Relaxed structures from a DFT study of interstitial Au at the 30° Shockley partial in Si (Fd-3m)

They can include metastable forms and reference structures, such as a clean host or a free molecule. Learned potentials proposed many of the starting structures, and made any amorphous part.

The defect in the dipole's cell (AuSi576, net moment 1 μB), relaxed in r2SCAN:
577
Lattice="20.5541 -18.8822 0.9265 19.5229 18.8822 -0.7957 0 0 15.3992" pbc="T T T"
Si 11.996 9.033 -0.318
Si 27.567 9.821 -0.264
Si 16.5 5.888 -0.15
Si 25.38 6.67 -0.177
Si 25.362 9.018 -0.184
Si 14.239 9.807 -0.199
Si 14.275 12.173 -0.172
Si 16.549 3.532 -0.085
Si 23.22 3.532 -0.075
Si 23.169 5.883 -0.126
Si 18.725 6.668 -0.123
Si 18.71 9.024 -0.136
Si 20.933 9.806 -0.133
Si 20.945 12.163 -0.102
Si 23.164 12.949 -0.129
Si 16.515 12.955 -0.108
Si 23.203 15.305 -0.062
Si 21.013 2.741 -0.048
Si 16.578 15.315 -0.031
Si 18.819 16.108 -0.011
Si 12.379 -0.41 0.142
Si 18.906 -0.397 0.082
Si 14.549 0.39 0.069
Si 21.11 0.388 0.06
Si 25.71 -2.742 0.228
Si 29.983 -3.522 0.341
Si 12.421 -2.778 0.267
Si 28.082 -6.655 0.396
Si 10.288 -6.036 0.437
Si 10.284 -3.727 0.438
Si 30.337 -5.857 0.5
Si 8.05 -6.729 0.557
Si 5.884 -2.773 0.674
Si 33.111 -2.658 0.878
Si 5.958 -0.392 0.852
Si 3.796 0.411 0.944
Au 31.03 -1.466 1.096
Si 39.564 -0.405 1.073
Si 37.373 0.401 1.125
Si 4.071 2.766 1.165
Si 6.338 3.533 1.245
Si 33.182 -0.319 1.266
Si 6.381 5.898 1.32
Si 33.136 3.604 1.423
Si 33.139 5.945 1.477
Si 8.63 6.653 1.519
Si 30.922 2.882 1.626
Si 28.699 6.711 1.608
Si 28.688 9.051 1.631
Si 10.88 9.847 1.579
Si 9.189 -0.624 1.719
Si 10.951 2.696 1.681
Si 13.137 5.881 1.681
Si 26.502 5.894 1.737
Si 15.362 9.028 1.741
Si 24.341 2.745 1.85
Si 13.174 3.519 1.762
Si 26.54 3.541 1.785
Si 19.841 5.881 1.811
Si 15.369 6.667 1.76
Si 22.058 6.664 1.8
Si 22.039 9.017 1.789
Si 17.594 9.809 1.787
Si 24.254 9.798 1.751
Si 24.257 12.147 1.778
Si 17.617 12.168 1.82
Si 19.846 12.954 1.834
Si 28.755 -0.364 1.946
Si 24.461 0.393 1.939
Si 17.676 2.744 1.862
Si 19.893 3.527 1.867
Si 19.903 15.31 1.908
Si 22.125 16.108 1.887
Si 15.592 -0.4 2.043
Si 22.258 -0.4 1.978
Si 11.247 0.37 2.039
Si 17.796 0.392 2.004
Si 17.971 -16.11 2.095
Si 20.197 -15.318 2.079
Si 20.162 -3.536 2.113
Si 15.719 -2.753 2.129
Si 22.374 -2.752 2.118
Si 20.243 -12.961 2.151
Si 15.827 -12.156 2.204
Si 22.472 -12.179 2.168
Si 15.821 -9.807 2.23
Si 22.482 -9.821 2.197
Si 18.037 -9.025 2.193
Si 24.714 -9.046 2.245
Si 18.011 -6.673 2.18
Si 24.695 -6.687 2.219
Si 13.568 -5.907 2.244
Si 20.227 -5.89 2.17
Si 13.524 -3.553 2.193
Si 26.779 -3.546 2.225
Si 11.386 -9.067 2.348
Si 26.925 -5.9 2.297
Si 9.172 -2.884 2.329
Si 28.985 -2.774 2.335
Si 29.203 -9.846 2.401
Si 11.374 -6.728 2.372
Si 30.853 0.671 2.353
Si 31.464 -6.65 2.474
Si 6.945 -5.958 2.502
Si 6.965 -3.619 2.549
Si 33.724 -5.932 2.683
Si 7.261 0.367 2.7
Si 33.87 -3.585 2.847
Si 36.096 -2.775 2.873
Si 2.728 -0.405 2.863
Si 0.539 0.401 2.917
Si 36.319 -0.411 3.063
Si 34.179 0.458 3.224
Si 7.482 2.708 3.152
Si 34.221 2.821 3.329
Si 32.03 6.713 3.422
Si 9.751 3.436 3.538
Si 29.798 3.702 3.535
Si 9.755 5.828 3.478
Si 29.791 6.015 3.54
Si 11.995 9.033 3.534
Si 11.99 6.652 3.579
Si 27.582 9.806 3.584
Si 14.316 2.737 3.728
Si 27.65 2.768 3.71
Si 16.494 5.884 3.701
Si 23.179 5.882 3.721
Si 18.72 6.666 3.728
Si 25.39 6.672 3.67
Si 18.709 9.023 3.714
Si 25.369 9.022 3.664
Si 14.239 9.803 3.66
Si 20.933 9.808 3.717
Si 14.27 12.167 3.694
Si 20.952 12.165 3.747
Si 23.173 12.951 3.719
Si 21.02 2.742 3.8
Si 16.541 3.526 3.767
Si 23.228 3.529 3.773
Si 16.512 12.95 3.752
Si 23.224 15.309 3.785
Si 18.946 -0.396 3.92
Si 25.496 -0.399 3.917
Si 14.436 0.387 3.949
Si 21.149 0.39 3.9
Si 27.668 0.402 3.879
Si 16.61 15.307 3.859
Si 18.833 16.106 3.864
Si 21.283 -16.113 3.998
Si 16.909 -15.294 4.049
Si 23.524 -15.32 4.023
Si 19.044 -2.749 4.028
Si 12.225 -0.428 4.048
Si 23.579 -12.961 4.097
Si 16.928 -12.943 4.113
Si 19.146 -12.164 4.086
Si 19.146 -9.81 4.115
Si 21.368 -9.032 4.119
Si 21.344 -6.677 4.104
Si 16.898 -5.892 4.106
Si 23.568 -5.9 4.131
Si 16.839 -3.54 4.053
Si 23.48 -3.545 4.075
Si 12.413 -2.774 4.123
Si 25.687 -2.746 4.124
Si 25.821 -12.187 4.162
Si 12.508 -9.837 4.243
Si 25.842 -9.82 4.183
Si 14.712 -9.03 4.165
Si 14.69 -6.681 4.157
Si 28.082 -6.661 4.249
Si 28.082 -9.04 4.299
Si 10.245 -5.916 4.293
Si 10.226 -3.555 4.301
Si 30.318 -3.475 4.272
Si 8.048 -6.729 4.408
Si 30.325 -5.854 4.357
Si 5.925 -2.792 4.516
Si 6.139 -0.43 4.639
Si 32.619 -2.74 4.661
Si 3.933 0.393 4.748
Si 30.923 0.61 4.77
Si 32.978 -0.41 5.043
Si 39.518 -0.407 4.968
Si 37.331 0.402 5.038
Si 4.09 2.757 5.004
Si 6.352 3.521 5.078
Si 6.388 5.889 5.161
Si 33.133 3.632 5.269
Si 33.138 5.964 5.332
Si 30.935 2.872 5.38
Si 8.634 6.648 5.364
Si 10.877 9.84 5.433
Si 10.923 2.681 5.546
Si 13.127 5.87 5.534
Si 28.697 6.713 5.503
Si 28.688 9.052 5.503
Si 13.158 3.503 5.617
Si 26.537 3.545 5.636
Si 26.497 5.897 5.592
Si 15.363 6.657 5.613
Si 22.06 6.664 5.644
Si 15.361 9.018 5.593
Si 22.039 9.015 5.636
Si 17.594 9.801 5.638
Si 24.254 9.796 5.599
Si 24.255 12.144 5.631
Si 28.968 -0.369 5.713
Si 17.68 2.745 5.708
Si 24.337 2.747 5.708
Si 19.895 3.528 5.713
Si 19.843 5.881 5.657
Si 17.622 12.16 5.67
Si 19.851 12.95 5.683
Si 22.145 16.108 5.736
Si 15.625 -0.4 5.847
Si 17.82 0.393 5.824
Si 24.424 0.395 5.837
Si 19.924 15.306 5.764
Si 20.194 -15.314 5.939
Si 22.23 -0.401 5.858
Si 17.968 -16.11 5.961
Si 20.241 -12.957 6.006
Si 22.47 -12.172 6.022
Si 22.486 -9.813 6.048
Si 18.037 -9.024 6.045
Si 18.008 -6.673 6.035
Si 20.224 -5.891 6.023
Si 13.527 -3.557 6.041
Si 20.152 -3.538 5.97
Si 15.721 -2.754 5.969
Si 22.361 -2.754 5.978
Si 11.091 0.35 5.988
Si 15.829 -12.151 6.053
Si 15.822 -9.804 6.082
Si 24.72 -9.034 6.096
Si 24.708 -6.671 6.071
Si 13.573 -5.909 6.086
Si 26.942 -5.881 6.146
Si 26.901 -3.515 6.057
Si 29.143 -2.701 6.128
Si 11.387 -9.071 6.173
Si 11.378 -6.734 6.172
Si 29.202 -9.851 6.251
Si 31.448 -6.662 6.322
Si 9.148 -2.873 6.306
Si 6.94 -5.961 6.355
Si 6.95 -3.624 6.426
Si 33.694 -5.901 6.525
Si 33.732 -3.532 6.61
Si 36.002 -2.766 6.684
Si 2.793 -0.405 6.663
Si 0.603 0.401 6.73
Si 7.099 0.395 6.652
Si 36.163 -0.401 6.935
Si 9.147 -0.622 6.963
Si 7.454 2.725 7.022
Si 33.951 0.418 7.051
Si 34.163 2.783 7.169
Si 9.748 5.832 7.332
Si 32.026 6.722 7.277
Si 9.736 3.444 7.394
Si 29.845 3.545 7.384
Si 29.828 5.906 7.388
Si 11.986 6.65 7.431
Si 11.994 9.029 7.384
Si 27.568 9.82 7.433
Si 25.379 6.671 7.521
Si 25.362 9.019 7.514
Si 14.234 9.81 7.501
Si 14.261 12.179 7.526
Si 27.83 0.419 7.644
Si 14.329 2.737 7.575
Si 27.653 2.765 7.555
Si 16.548 3.53 7.615
Si 23.218 3.534 7.624
Si 16.501 5.884 7.55
Si 23.169 5.885 7.572
Si 18.726 6.665 7.577
Si 18.712 9.02 7.564
Si 20.935 9.804 7.567
Si 20.949 12.159 7.598
Si 23.168 12.947 7.57
Si 16.505 12.953 7.59
Si 23.215 15.303 7.64
Si 25.618 -0.395 7.731
Si 21.011 2.743 7.651
Si 16.561 15.313 7.668
Si 18.809 16.107 7.69
Si 21.3 -16.113 7.843
Si 12.379 -0.411 7.841
Si 18.901 -0.397 7.781
Si 14.548 0.39 7.768
Si 21.103 0.39 7.76
Si 16.867 -15.316 7.902
Si 23.538 -15.321 7.864
Si 23.586 -12.962 7.941
Si 19.133 -12.173 7.938
Si 16.823 -3.538 7.905
Si 23.516 -3.536 7.909
Si 19.024 -2.75 7.877
Si 25.743 -2.745 7.944
Si 16.911 -12.958 7.965
Si 25.828 -12.192 8.007
Si 19.144 -9.816 7.965
Si 25.845 -9.823 8.031
Si 14.704 -9.032 8.017
Si 21.368 -9.032 7.97
Si 14.678 -6.683 8.01
Si 21.348 -6.675 7.952
Si 16.887 -5.891 7.958
Si 23.573 -5.893 7.979
Si 12.42 -2.778 7.967
Si 12.49 -9.816 8.097
Si 28.084 -9.039 8.148
Si 28.084 -6.658 8.101
Si 10.289 -6.036 8.135
Si 10.285 -3.728 8.137
Si 30.322 -3.445 8.14
Si 30.321 -5.836 8.204
Si 8.051 -6.73 8.255
Si 5.894 -2.774 8.374
Si 32.597 -2.719 8.537
Si 5.965 -0.393 8.55
Si 3.805 0.412 8.642
Si 39.56 -0.407 8.769
Si 37.367 0.397 8.822
Si 4.074 2.766 8.864
Si 6.34 3.532 8.944
Si 32.82 -0.378 8.986
Si 6.381 5.897 9.02
Si 33.114 3.607 9.133
Si 33.133 5.946 9.179
Si 8.629 6.65 9.218
Si 28.696 6.716 9.309
Si 28.687 9.054 9.332
Si 10.876 9.842 9.28
Si 9.191 -0.625 9.419
Si 10.951 2.695 9.381
Si 30.906 2.869 9.352
Si 13.137 5.879 9.381
Si 26.5 5.899 9.434
Si 15.362 9.026 9.435
Si 24.256 9.799 9.45
Si 24.34 2.749 9.546
Si 13.174 3.517 9.463
Si 26.538 3.548 9.482
Si 19.841 5.881 9.511
Si 15.369 6.665 9.458
Si 22.058 6.665 9.499
Si 22.04 9.017 9.489
Si 17.594 9.807 9.483
Si 24.259 12.147 9.477
Si 17.617 12.165 9.513
Si 19.846 12.951 9.53
Si 28.82 -0.376 9.648
Si 24.46 0.396 9.633
Si 17.675 2.744 9.563
Si 19.892 3.528 9.566
Si 19.908 15.308 9.598
Si 22.13 16.107 9.582
Si 15.59 -0.399 9.743
Si 22.256 -0.399 9.673
Si 11.248 0.369 9.739
Si 17.793 0.392 9.704
Si 17.97 -16.116 9.796
Si 20.196 -15.318 9.779
Si 20.153 -3.537 9.804
Si 15.716 -2.753 9.829
Si 22.362 -2.753 9.801
Si 20.242 -12.961 9.851
Si 15.821 -12.157 9.905
Si 22.472 -12.178 9.868
Si 15.819 -9.809 9.93
Si 22.485 -9.819 9.897
Si 18.034 -9.027 9.892
Si 24.717 -9.04 9.943
Si 18.009 -6.674 9.879
Si 24.701 -6.678 9.92
Si 13.568 -5.905 9.944
Si 20.224 -5.891 9.868
Si 13.521 -3.552 9.894
Si 26.883 -3.526 9.91
Si 11.384 -9.061 10.049
Si 26.932 -5.889 9.997
Si 9.176 -2.885 10.03
Si 29.111 -2.706 9.991
Si 30.886 0.609 9.966
Si 29.201 -9.85 10.102
Si 11.373 -6.725 10.072
Si 31.449 -6.658 10.164
Si 6.947 -5.959 10.201
Si 6.97 -3.62 10.25
Si 33.699 -5.906 10.368
Si 7.264 0.366 10.401
Si 33.738 -3.54 10.453
Si 36.015 -2.774 10.528
Si 2.735 -0.407 10.556
Si 0.549 0.401 10.604
Si 36.295 -0.418 10.74
Si 34.126 0.383 10.831
Si 7.483 2.707 10.852
Si 34.202 2.765 11.006
Si 32.024 6.721 11.119
Si 9.751 3.436 11.238
Si 29.786 3.713 11.24
Si 9.755 5.827 11.178
Si 29.786 6.022 11.243
Si 11.996 9.031 11.231
Si 11.99 6.65 11.278
Si 14.237 9.807 11.348
Si 27.582 9.808 11.285
Si 14.316 2.737 11.429
Si 27.642 2.774 11.406
Si 16.494 5.884 11.4
Si 23.179 5.884 11.42
Si 18.72 6.667 11.427
Si 25.389 6.676 11.368
Si 18.709 9.024 11.412
Si 25.368 9.024 11.364
Si 20.933 9.808 11.416
Si 14.267 12.173 11.369
Si 20.951 12.165 11.445
Si 16.509 12.951 11.44
Si 23.173 12.951 11.418
Si 27.675 0.411 11.536
Si 21.02 2.743 11.499
Si 16.541 3.527 11.467
Si 23.227 3.532 11.471
Si 16.587 15.309 11.507
Si 23.224 15.308 11.482
Si 18.819 16.106 11.534
Si 18.945 -0.395 11.618
Si 25.502 -0.392 11.603
Si 21.147 0.391 11.596
Si 21.288 -16.113 11.694
Si 16.888 -15.313 11.743
Si 23.527 -15.319 11.721
Si 23.473 -3.545 11.742
Si 19.043 -2.749 11.724
Si 12.225 -0.428 11.749
Si 14.436 0.388 11.651
Si 16.918 -12.957 11.81
Si 23.58 -12.96 11.795
Si 19.138 -12.172 11.785
Si 19.142 -9.816 11.813
Si 21.365 -9.035 11.817
Si 21.34 -6.68 11.801
Si 16.898 -5.891 11.805
Si 23.563 -5.9 11.826
Si 16.838 -3.539 11.752
Si 12.414 -2.774 11.826
Si 25.674 -2.742 11.764
Si 25.821 -12.186 11.861
Si 12.506 -9.831 11.942
Si 25.842 -9.819 11.882
Si 14.711 -9.028 11.864
Si 14.689 -6.68 11.856
Si 28.083 -6.659 11.947
Si 28.082 -9.038 11.998
Si 10.245 -5.915 11.995
Si 30.322 -5.841 12.047
Si 10.226 -3.554 12.004
Si 30.316 -3.455 11.981
Si 8.048 -6.728 12.109
Si 5.926 -2.792 12.215
Si 6.139 -0.43 12.339
Si 32.607 -2.73 12.373
Si 3.933 0.393 12.446
Si 30.92 0.596 12.426
Si 39.528 -0.409 12.646
Si 32.981 -0.404 12.724
Si 37.345 0.4 12.701
Si 4.09 2.757 12.703
Si 6.352 3.522 12.778
Si 33.128 3.624 12.941
Si 6.389 5.89 12.86
Si 33.136 5.958 13.018
Si 30.93 2.855 13.067
Si 8.634 6.65 13.064
Si 10.879 9.842 13.129
Si 10.923 2.682 13.246
Si 13.128 5.871 13.234
Si 28.695 6.719 13.205
Si 28.688 9.055 13.206
Si 13.158 3.503 13.317
Si 26.531 3.553 13.331
Si 26.495 5.903 13.291
Si 15.363 6.661 13.31
Si 22.06 6.664 13.345
Si 15.36 9.023 13.286
Si 22.038 9.016 13.336
Si 17.593 9.805 13.335
Si 24.253 9.796 13.3
Si 24.253 12.144 13.331
Si 28.952 -0.36 13.391
Si 17.681 2.746 13.408
Si 24.334 2.749 13.405
Si 19.896 3.529 13.413
Si 19.843 5.882 13.357
Si 17.619 12.165 13.363
Si 19.849 12.952 13.379
Si 19.909 15.31 13.448
Si 22.134 16.108 13.427
Si 15.627 -0.4 13.547
Si 17.822 0.394 13.524
Si 24.423 0.397 13.524
Si 17.972 -16.112 13.647
Si 20.196 -15.315 13.632
Si 22.231 -0.401 13.55
Si 20.24 -12.959 13.702
Si 15.826 -12.154 13.748
Si 22.468 -12.174 13.72
Si 22.482 -9.816 13.746
Si 18.036 -9.025 13.743
Si 18.008 -6.673 13.733
Si 20.223 -5.891 13.721
Si 13.53 -3.556 13.743
Si 20.156 -3.537 13.662
Si 26.803 -3.53 13.706
Si 15.725 -2.754 13.67
Si 22.366 -2.754 13.662
Si 28.997 -2.709 13.745
Si 11.09 0.35 13.689
Si 15.821 -9.806 13.779
Si 24.714 -9.038 13.794
Si 24.699 -6.679 13.768
Si 13.574 -5.909 13.786
Si 26.929 -5.889 13.839
Si 11.387 -9.069 13.874
Si 11.378 -6.732 13.874
Si 29.202 -9.849 13.95
Si 31.456 -6.658 14.005
Si 9.145 -2.873 14.008
Si 6.939 -5.961 14.056
Si 6.947 -3.623 14.128
Si 33.71 -5.926 14.219
Si 33.796 -3.568 14.246
Si 36.043 -2.769 14.361
Si 2.788 -0.404 14.36
Si 0.596 0.4 14.424
Si 7.095 0.396 14.353
Si 36.219 -0.402 14.605
Si 9.144 -0.621 14.664
Si 34.047 0.471 14.656
Si 7.452 2.726 14.722
Si 34.189 2.821 14.839
Si 9.748 5.834 15.031
Si 32.029 6.714 14.971
Si 9.735 3.445 15.094
Si 29.841 3.538 15.064
Si 29.83 5.902 15.085
Si 11.986 6.653 15.13
Si 27.645 2.771 15.249
Si 27.809 0.428 15.322
Si 14.33 2.738 15.275
Si 25.601 -0.391 15.423
Si 21.297 -16.114 15.539
Si 16.889 -15.3 15.59
Si 23.536 -15.322 15.562
Si 23.585 -12.963 15.639
Si 19.14 -12.167 15.636
Si 16.832 -3.538 15.605
Si 23.496 -3.537 15.606
Si 19.037 -2.75 15.578
Si 16.92 -12.947 15.66
Si 25.827 -12.192 15.705
Si 19.146 -9.812 15.664
Si 25.842 -9.823 15.729
Si 14.706 -9.034 15.715
Si 21.369 -9.031 15.669
Si 14.679 -6.684 15.709
Si 21.347 -6.675 15.651
Si 16.889 -5.892 15.657
Si 23.571 -5.894 15.677
Si 12.492 -9.821 15.795
Si 28.081 -9.038 15.847
